First-principles data

| compound | space group | system | functional | remark | result | measured |
|---|---|---|---|---|---|---|
| Cd<sub>2</sub>Hf<sub>3</sub>Ru | P4/mmm | - | r2SCAN+D3(BJ) | - | ΔE<sub>f</sub> -0.25 eV per atom | - |
| CoIrNb | P6<sub>3</sub>/mmc | uniaxially strained by +3.6% along [11-20] | PET-OMat-S (machine-learned potential) | without LO-TO splitting | highest-frequency Γ mode without LO–TO splitting 230 1/cm | - |
| BaSnO2 | Pmmn | - | DD-r2SCANH | - | computed band gap 2.80 eV | - |
| CaHg3F8 | Pm-3m | - | LDA | - | bulk modulus 118 GPa | - |
| Mo<sub>2</sub>RhRu<sub>3</sub>Si<sub>2</sub> | I4mm | - | PBEsol | - | density of states N(E) averaged over approximately E<sub>F</sub> ± 0.4 eV 0.504 states/eV per atom; VRH shear modulus G 152.6 GPa; Young's modulus (Voigt–Reuss–Hill average) 390.0 GPa; maximum phonon frequency at Γ (simulation cell) 379.0 1/cm; Poisson's ratio (Voigt–Reuss–Hill average) 0.278; longitudinal wave velocity of the polycrystalline aggregate 6.969 km s⁻¹ | - |
| InAl4As4Sb | I-4m2 | - | PET-MAD-S 1.6 (machine-learned potential) | - | ΔE<sub>f</sub> -0.47 eV per atom | - |
| BiCa<sub>2</sub>OSbSr<sub>2</sub> | I4mm | uniaxially strained by +2% along [001] | PBEsol | doubtful: two programs disagree under PBEsol | average ε<sub>∞</sub> 9.578; static refractive index n(0) averaged over directions 3.095 | - |
| YSc2InN | P4/mmm | - | PBEsol | - | ΔE<sub>f</sub> -1.17 eV per atom | - |
| NbRu<sub>3</sub>Ta | Cmcm | - | r2SCAN | - | density of states N(E) averaged over approximately E<sub>F</sub> ± 0.2 eV 0.607 states/eV per atom | - |
| CoNi<sub>3</sub> | R-3m | +2.4% biaxial strain parallel to (0001) | HISS | doubtful: it relaxed to a cell whose proportions differ from the given one's by over 8% | density of states N(E) averaged over approximately E<sub>F</sub> ± 0.2 eV 0.277 states/eV per atom; electron spin polarization in an energy window around E<sub>F</sub> -24.16 %; max. atomic spin moment m<sub>s</sub> 2.002 μB; strain energy per atom 8.942 meV/atom; average of the two in-plane principal stresses (tension taken as positive) 4.571 GPa | unstrained CoNi3 (Fm-3m): ordered moment 1.9 μB (for Co, neutron diffraction) |
| ordered LiTe<sub>0.75</sub>S<sub>0.25</sub> | P1 | - | r2SCAN | - | mean Te NN distance 2.699 Å | - |
| KNa<sub>2</sub>P | Immm | - | HSE06 | - | computed band gap 1.73 eV | - |
| dreyerite (bismuth vanadate) | - | +1.5% biaxial strain parallel to (001) | HISS | - | frequency of the lowest Γ-point optical mode (negative values denote imaginary frequencies) -38.78 1/cm | - |
| CaLaAsTe | R3m | - | PET-OMAD-S (machine-learned potential) | - | bulk modulus 43 GPa | - |
| Fe<sub>2</sub>Ni<sub>2</sub>Tl | R-3m | - | r2SCAN | without LO-TO splitting | highest-frequency Γ mode without LO–TO splitting 229 1/cm | - |
| Co<sub>7</sub>Ir | Fm-3m | - | rMS-RPBEl | - | V/N 11.5 Å³/atom | - |
| BrCl<sub>4</sub>IRb<sub>2</sub>Se | I4mm | - | r2SCAN | - | V/N 32.0 Å³/atom | - |
| AlB<sub>2</sub>InP<sub>4</sub> | Pm | - | HSE06 | - | computed direct band gap 0.993 eV | - |
| HfS<sub>2</sub>SnTe<sub>2</sub> | P3m1 | - | rVV10 | - | bulk modulus 32 GPa | - |
| Te<sub>2</sub>V<sub>3</sub> | I4/mmm | - | HSE06 | doubtful: it includes the strain energy of another functional's geometry | ΔE<sub>f</sub> -0.28 eV per atom | - |
| cubic CaSiO3 perovskite | Pm-3m | +4.5% biaxial strain in the (110) plane, other dimensions held | B1WC | without LO-TO splitting | highest-frequency Γ mode without LO–TO splitting 673 1/cm | - |
| Cl<sub>4</sub>LiY | C2/m | - | PET-OMat-S+D3(BJ) (machine-learned potential) | without LO-TO splitting | highest-frequency Γ mode without LO–TO splitting 309 1/cm | - |
| L12 NbZn<sub>3</sub> | - | - | N12 | - | density of states N(E) averaged over approximately E<sub>F</sub> ± 0.2 eV 0.364 states/eV per atom; Fermi-surface average of v<sub>F</sub> 5.269 10⁵ m/s | - |
| 9R-BaRuO3 | R-3m | -3.6% uniaxial strain along [11-20], other dimensions held | PBEsol | - | frequency of the lowest Γ-point optical mode (negative values denote imaginary frequencies) 47.58 1/cm | - |